- orthorhombic ordered Ba0.25Sr0.75S (space group No. 65): r²SCAN+D4 (remark: doubtful: it includes the strain energy of another functional's geometry) heat of formation -2.51 eV atom⁻¹